First-principles data

Compound, Space group, Functional, Remark, Result
orthorhombic Ga₄NPAs₂, Pmm2, DFT-LDA, doubtful: it includes the strain energy of another functional's geometry, ΔE_f 0.2 eV/atom
cubic iridium monosilicide, P2₁3, PET-MAD-S 1.6 (machine-learned potential), -, longitudinal wave velocity of the polycrystalline aggregate 4.813 km s⁻¹; transverse wave speed c_T in a polycrystalline solid 2.390 km s⁻¹; Debye temperature Θ_D from the average sound velocity 336.8 K